Ga2VO4 (Imma), (011) surface, ending in half a plane of Ga over Ga and O by DFT (r2SCAN) -> moment within spheres of topmost atoms (V) 1.42 μB
EuRh2P2 (I4/mmm), (103) surface, ending in Rh over P by DFT (r2SCAN) -> moment within spheres of topmost atoms (Eu) 6.76 μB
CaMnP2O7 (P-1), (010) surface, ending in 3 O over Ca by r2SCAN+U -> moment within spheres of topmost atoms (Mn) 4.23 μB
MnHfO3 (R-3), (10-14) surface, ending in O over 2 O by r2SCAN+U -> moment within spheres of topmost atoms (Mn) 4.14 μB
(010)-oriented AlO4W surface (Cmmm, orthorhombic), outermost layer O, subsurface AlWO2 by r2SCAN+U -> moment within spheres of topmost atoms (W) 0.39 μB
(010)-oriented B2CeClO4 surface (P-1, triclinic), outermost layer Cl, subsurface Ce, O and O by r2SCAN+U -> moment within spheres of topmost atoms (Ce) 0.92 μB
(001)-oriented Co3Sn2 surface (Pnma, orthorhombic), outermost layer Sn, subsurface 3 Co by DFT (r2SCAN) -> moment within spheres of topmost atoms (Co) 1.70 μB
Mn2AlB2 (P4/mbm), (201) surface, ending in B over Mn by DFT (r2SCAN) -> moment within spheres of topmost atoms (Mn) 2.65 μB
Cu2FeSnSe4 (I-42m), (101) surface, ending in half a plane of Sn over Se by DFT (r2SCAN) -> moment within spheres of topmost atoms (Fe) 3.45 μB
NiAs-type TiSe (P63/mmc), (10-11) surface, ending in half a plane of Ti over Se by DFT (r2SCAN) -> moment within spheres of topmost atoms (Ti) 0.81 μB
(110)-oriented Li4NpO5 surface (I4/m, tetragonal), outermost layer Li, subsurface O and Li by DFT (r2SCAN) -> moment within spheres of topmost atoms (Np) 0.95 μB
UAsP (P4/nmm), (001) surface, ending in half a plane of As over U by DFT (r2SCAN) -> moment within spheres of topmost atoms (U) 2.07 μB